First-principles data

PBEsol predicts that GaN (-3% strain along [0001], no Poisson relaxation) has a mean nearest-neighbour (NN) spacing of 1.924 Å, a minimum distance from N to its nearest neighbors of 1.924 Å and a longest N bond length in the first coordination shell of 1.930 Å.
PET-OMAD-S (machine-learned potential) gives LuScP$_{2}$O$_{8}$ (I$\bar{4}$m2) a transverse sound velocity v$_{t}$ of the polycrystalline aggregate of 3.836 km s⁻¹ and an elastic-constant Debye temperature T$_{D}$ of 572.9 K.